{"compound": "ScAl7N8", "space_group": "Cm", "system": "vanadium incorporated on the aluminum sublattice, ordered alloy, Wyckoff position 2a, coordinated by 4 N at an average distance of 1.91 Å", "method": "r2SCAN", "closest vanadium–nitrogen distance, charge state -2 [Å]": 2.12, "V dopant offset from the lattice site at q = -2 [Å]": 0.16}